{"formula": "AlCr3Te6", "sg": "P-31m", "xc": "r²SCAN", "shear modulus [GPa]": 25, "Young's modulus [GPa]": 63}
{"formula": "Li4MnTe3", "sg": "P-3m1", "xc": "r²SCAN+rVV10", "shear modulus [GPa]": 15, "Young's modulus [GPa]": 38}